Computed values

wurtzite BN, (11-20) slab, 12.7 Å film; HSE06@PBE; electron affinity (EA) 2.09 eV [measured: BN (cubic, F-43m): electron affinity -0.3 eV]
Bi2 In1 Sb1 Te6, neutral vacant Te site (next to 2 Bi and 1 In) in a sheet, 20-atom cell; PBEsol (remark: doubtful); electron affinity (EA) 4.69 eV
Ga4AlP2As3 (space group R3m), (11-20) surface, 7.9 Å film; HSE06; electron affinity (EA) 3.86 eV
zinc-blende ZnTe, (110) slab, 10.9 Å film; LDA; electron affinity (EA) 3.39 eV [measured: ZnTe (zincblende, F-43m): electron affinity 3.53 eV (300 K)]